Simulation summary

r2SCAN+rVV10 predicts that vacancy-compensated La-doped Pca2₁ ZrO2, La on 6.25% of cation sites and vacancies on 1.56% of O sites (ε = -3% (biaxial), (001) film, Zr30La2O63 SQS supercell, uniform P reversal along the tetragonal-mediated path) (remark: not checked against measurements; the tetragonal structure is distorted; the reversed state isn't stable) has an activation energy to reach the tetragonal phase of 48.1 meV per formula unit.
HSE06 on r2SCAN+rVV10 geometries gives vacancy-compensated Ba-doped Pca2₁ Hf0.5Zr0.5O2, Ba on 6.25% of cation sites and vacancies on 3.12% of O sites (ε = -2% (biaxial), (001) film, Hf15Zr15Ba2O62 SQS supercell, uniform P reversal along the tetragonal-mediated path) (remark: not checked against measurements; the tetragonal structure is distorted; the reversed state isn't stable) an activation energy to reach the tetragonal phase of 40.9 meV per formula unit.
r2SCAN+rVV10 predicts that polar orthorhombic (Pca21) Hf0.5Zr0.5O2 with Y on 12.5% of the cation sites and compensating vacancies on 3.12% of the O sites ((111) film at +2% biaxial strain, one quasi-random Hf14Zr14Y4O62 cell, uniform polarization reversal through the tetragonal structure) (remark: not checked against measurements; the polar phase is strongly distorted; the tetragonal structure is distorted; the reversed state isn't stable) has an activation energy to reach the tetragonal phase of 7.5 meV per formula unit.
HSE06 on r2SCAN+rVV10 geometries gives vacancy-compensated Tb-doped Pca2₁ ZrO2, Tb on 12.5% of cation sites and vacancies on 3.12% of O sites (zero stress, single Zr28Tb4O62 SQS, homogeneous polarization switching via the tetragonal phase) (remark: not checked against measurements; a more distorted form of the stress-free polar phase is lower; the reversed state isn't stable) an activation energy to reach the tetragonal phase of 7.1 meV per formula unit.
r2SCAN+rVV10 predicts that polar orthorhombic (Pca21) HfO2 with Al on 6.25% of the cation sites, Gd on 6.25% of the cation sites and compensating vacancies on 3.12% of the O sites (stress-free, one quasi-random Hf28Al2Gd2O62 cell, uniform polarization reversal through the tetragonal structure) (remark: not checked against measurements; the polar phase is strongly distorted; the tetragonal structure is distorted; the reversed state isn't stable) has an activation energy to reach the tetragonal phase of 9.7 meV per formula unit.
r2SCAN+rVV10 predicts that vacancy-compensated Sr-doped Pca2₁ ZrO2, Sr on 6.25% of cation sites and vacancies on 3.12% of O sites (ε = -2% (biaxial), (001) film, Zr30Sr2O62 SQS supercell, uniform P reversal along the tetragonal-mediated path) (remark: not checked against measurements; the tetragonal structure is distorted; the reversed state isn't stable) has an activation energy to reach the tetragonal phase of 27.1 meV per formula unit.
r2SCAN+rVV10 gives vacancy-compensated Ba-doped Pca2₁ ZrO2, Ba on 6.25% of cation sites and vacancies on 3.12% of O sites (ε = -2% (biaxial), (111) film, Zr30Ba2O62 SQS supercell, uniform P reversal along the tetragonal-mediated path) (remark: not checked against measurements; the tetragonal structure is distorted; the reversed state isn't stable) an activation energy to reach the tetragonal phase of 24.4 meV per formula unit.
r2SCAN+rVV10 predicts that HfO2:(Al,V) in the polar Pca2₁ phase, on 9.38% and 9.38% of cation sites respectively (zero stress, single Hf26Al3V3O64 SQS, homogeneous polarization switching via the tetragonal phase) (remark: not checked against measurements; the tetragonal structure is distorted; the reversed state isn't stable) has an activation energy to reach the tetragonal phase of 14.0 meV per formula unit.